{"formula": "V_O in a-SnO2", "case": "24 sampled sites that can trap electrons, Fermi level at the conduction band minimum", "xc": "DD-PBE0", "remark": "a learned potential made the glass; not checked against measurements", "site fraction with stable q = +2 [%]": 71, "site fraction with stable q = 0 [%]": 29}
{"formula": "oxygen vacancy in amorphous tin–zinc oxide (Sn:Zn atomic ratio 1:1)", "case": "24 sampled sites that can trap electrons, Fermi level at the conduction band minimum", "xc": "r2SCAN", "remark": "a learned potential made the glass; not checked against measurements", "site fraction with stable q = +2 [%]": 67, "site fraction with stable q = 0 [%]": 29, "site fraction with stable q = +1 [%]": 4}